Computed values

Crystal & Space group & System & Method & Remark & Result \\
\hline
SiH3SiHSiH3 on the Ni/Si-terminated NiSi(010) surface (b < a < c setting) & - & - & optB88-vdW//rev-vdW-DF2 & the same calculation in rev-vdW-DF2 missed its lab check; the surface itself rearranges; a bond is so stretched that an adsorbate may be little more than its pieces; some starts fell apart, so it may be short-lived & formation energy relative to SiH4(g) and H2(g) -1.66 eV \\
orthorhombic Pca2_1 ZrO2 with La and Al on 6.25% and 6.25% of the cation sites and compensating V_O on 3.12% of the O sites & - & no applied stress, one SQS realization with cell contents Zr28La2Al2O62 & r2SCAN & not checked against measurements; the polar phase is strongly distorted & K_VRH 177 GPa; G_VRH 73 GPa \\
the aqueous cleavage of the Ti-N bond of Ti(OH)3-NHTi(OH)3 (a cluster model of the oxidised surface of a nitride of Ti) by acetic acid & - & 3 further explicit waters, etchant at 1 mol/L, a path on which the metal first binds the new group & ωB97M-V/SMD//B3LYP-D4 & this method missed its lab check; the change with temperature is unreliable; a lower path may exist; the metal has fewer neighbors than in many solids, so may react far more easily than its film; the metal may hold too few waters; ωB97M-V's barriers on metals are below measured ones; forms with a further bridge, which can be much lower, were left out & Gibbs free energy of activation ΔG‡ at 80 °C for the greatest climb from the reactants or any previously reached minimum 18.0 kJ/mol; base-10 logarithm of the per-bond Eyring rate in s⁻¹ at 80 °C and an etchant concentration of 1 mol L⁻¹ 10.2 \\
process TaOI(g) + e⁻ → TaI(g) + O⁺(g) + 2e⁻ & - & - & r2SCAN-D4//ωB97X-D3(BJ) & not checked against measurements; a ground state's spin is unsure & 0 K thermochemical threshold energy 22.11 eV \\
amorphous Ta2O5 with 4.7 OH/nm² & - & reaction O-H* + HfCl4 → O-HfCl3* + HCl at a full inhibitor layer of acetic acid (bound by AcOH + OH* → C2H3O2* + H2O; 3.9 per nm²), less one molecule per cell,, lateral cell area: 1.27 nm² & HSE06-D3(BJ)//r2SCAN+rVV10 & not checked against measurements; one patch of a glass that a learned potential made; the slab has a lower form & E_TS − E(separated reactants) -1.69 eV; transition-state energy relative to the adsorbed state 0.46 eV; change in transition-state energy on inhibition, inhibited minus uninhibited, most favourable site on each surface -0.13 eV \\
Cu & Fm-3m & P migration by the interstitial mechanism & r2SCAN + harmonic transition-state theory & not checked against measurements; most of the impurity would be trapped at vacancies, so a measured diffusivity would be lower & base-10 logarithm of the diffusivity D (m²/s) at 100 °C -15.3; base-10 logarithm of the diffusivity D (m²/s) at 400 °C -11.6; base-10 logarithm of the diffusivity D (m²/s) at 800 °C -9.9; activation energy for diffusion from the Arrhenius slope at 400 °C 0.61 eV; log10 of the diffusion pre-exponential factor D_0 (m²/s) at 400 °C -7.0 \\
MFM capacitor at 0 V (ferroelectric: Pca21 ZrO2 (111), both electrodes: W (111)) & - & abrupt single-domain model, 6 cation planes across the film, bcc W lattice-matched to the film by strain, cubic fluorite as the polarization reference & LDA on r2SCAN+rVV10 geometries & the same calculation in r2SCAN+rVV10 missed its lab check; the electrode is strained by up to 7.2%; includes any change in the interface's bonding & n-type Schottky barrier for P away from the electrode relative to P toward it -0.16 eV \\
a free-standing (001) film of 6 cation layers cut from antipolar orthorhombic (Pbca) ZrO2 & - & indexed on a 10.1 × 5.3 × 5.1 Å cell, bare & LDA on r2SCAN+rVV10 geometries & not checked against measurements & E_surf (mean of both faces) 1.93 J/m^2; E_rel (reference: bulk monoclinic P21/c) 558.6 meV per cation; ΔE_bulk of the parent phase relative to the m-phase (P21/c) 26.4 meV per cation; vacuum-level difference ΔE_vac between the two sides (absolute value) 0.00 eV \\
PtAl & P2_13 & suspended (100)-oriented film, 0.73 nm in thickness,, at 300 K, transport along the better-conducting in-plane <100> axis, 6 atomic layers thick, two Al/Pt surfaces each cut 0.92 Å above the adjacent Al/Pt layer & PBEsol on rescaled r2SCAN geometries & not checked against measurements & ballistic conductance divided by width (G_b/W) 4.60 G₀/nm; conductance per unit cross-section in the ballistic limit 0.489 ×10¹⁵ S/m²; specific ballistic conductance (G/A) divided by its bulk value 2.34; conductivity relative to bulk at the same constant relaxation time 2.10 \\
gas-phase dissociative ionization e⁻ + Al(OiPr)2 → Al(OiPr)⁺ + OiPr + 2 e⁻ & - & - & CCSD(T)//ωB97X-D3(BJ) & not checked against measurements & 0 K thermochemical threshold energy 11.42 eV \\
clean (110) facet of W & - & reaction [CH2O]* + Mo(cht)(CO)3 → [CH2O]Mo(cht)(CO)2* + CO (Mo(cht)(CO)3 = tricarbonyl(cycloheptatriene)molybdenum) at a full inhibitor layer of trimethoxy(propyl)silane (bound by Si(nPr)(OMe)3 → SiC5H13O2* + CH2O* + ½ H2; 2.0 per nm²), 10 Pa gas pressure, 1.48 nm² cell & transition-state theory on optB88-vdW//r2SCAN+rVV10 & not checked against measurements; from a constrained structure, not a true saddle; the constraint may raise the top; the separated products may be too high; with estimated vibrations & base-10 logarithm of the per-site net rate in s⁻¹ at 150 °C, assuming no competing reactions -17.3; base-10 logarithm of the per-site net rate in s⁻¹ at 250 °C, assuming no competing reactions -14.9; base-10 logarithm of the per-site net rate in s⁻¹ at 350 °C, assuming no competing reactions -13.2 \\
InGaZnO4 with an amorphous structure & - & In atom (with a share of the trapped electrons; neighbours O at 2.11, 2.18, 2.18 and 2.46 Å; nearest metal In at 2.84 Å; 4.25 Å from the defect) at interstitial H (charge -1; as a hydroxyl; nearest metals Zn at 2.4 Å, Zn at 2.5 Å, In at 2.6 Å, Zn at 3.0 Å and Ga at 3.4 Å) & r2SCAN ΔSCF & not checked against measurements; a learned potential made the glass; metals trap two of the electrons, and in HSE06 such forms are almost never as stable as charge +1; without the cell's charged background, about 0.2 eV higher per unit of positive charge & core-electron binding energy shift ΔCEBE of In 3d from the In mean in the defect-free film -0.44 eV \\